Compound & Symmetry & Case & Theory & Remark & Electron affinity [eV] \\
\hline
TaS$_2$H & R3m & 2D form, 4-layer slab & HSE12 & doubtful & 3.77 \\